Simulation summary

crystal, case, functional, remark, stable charge state q at E_F = E_V (amorphous InGaZnO4) [e], stable charge state at the CBM of amorphous InGaZnO4 [e]
interstitial O near the interface of amorphous SiO2 on amorphous InGaZnO4, "5.7 Å into the amorphous InGaZnO4 from interface 1, bonded to 1 In + 1 O + 1 Zn at charge +2, bonded to 2 Ga + 1 In + 1 Zn at charge -2", DFT (r2SCAN), one site in one model; shallow levels aren't counted; includes a wider rearrangement of the stack; the defect moves or rebonds away from this site; its depth differs with its charge, 2, -2
O monovacancy next to 2 Al substituted for 2 Hf near the interface of amorphous InGaZnO4 capped with amorphous HfO2, "within non-crystalline HfO2, 5.7 Å from interface no. 1", DFT (r2SCAN), one site in one model; shallow levels aren't counted; the defect moves or rebonds away from this site; includes a wider rearrangement of the stack, 2, 0.00